DFT results

bare cubic TaN(100), distorted, surface Ta atom (bonded to 5 N, and to O of the adsorbate; 0.7 Å below the adsorbate-free surface's top heavy atom; one of 2 alike) beside intact adsorbed acetylacetone (enol), coverage 0.65 per nm² by r2SCAN ΔSCF on r2SCAN+rVV10 geometries (remark: its lab check passed, but had no case like this; the thin slab distorts; the surface is metastable, as it has a lower form; the slab is probably too thin, so it may be 0.4 eV off; at best metastable, as a reacted form is lower) => core-level Ta 4f7/2 binding-energy shift (relative to the substrate's own line) 0.10 eV, initial-state part of the Ta 4f7/2 shift (relative to the substrate's own line) 0.02 eV, final-state (screening) part of the Ta 4f7/2 shift (relative to the substrate's own line) 0.08 eV